Formula & Symmetry & Case & Theory & Remark & Work function [eV] \\
\hline
monoclinic zirconium sulfide (Zr$_2$S$_3$) & C2/m & (010)-oriented surface, 5.4 Å film & DFT (r2SCAN) & doubtful & 4.42 \\
hexagonal Sc$_2$AsTe(11$\bar{2}$0) & P6$_3$/mmc & 3.9 Å film & DFT (r2SCAN) & - & 4.14 \\
tetragonal ytterbium nickel silicide (YbNi$_2$Si$_2$) & I4/mmm & (100)-oriented surface, 3.9 Å film & DFT (r2SCAN) & - & 4.12 \\
tetragonal Ta-W compound Ta$_3$W$_5$(110) & P4/mmm & 4.5 Å film & DFT (PBEsol) & - & 4.72 \\
CrMoAs2 & Pmc21 & (010) surface, 12.5 Å film & r2SCAN+rVV10 & - & 3.44 \\
Y4Ru2Ag & - & (0001) film, about 8 Å thick (on the ordered crystal's own axes) & DFT (LDA) & - & 2.83 \\
calcium scandium selenide (CaScSe$_2$) & - & thin (100)-oriented layer, about 8 Å thick ({110} on the underlying cubic axes), with Mg for the outermost Ca & DFT (PBEsol) & - & 3.66 \\
rhombohedral strontium gold germanide (SrAu$_6$Ge) & R$\bar{3}$m & (11$\bar{2}$0)-oriented surface, 17.1 Å film & DFT (LDA) & - & 4.85 \\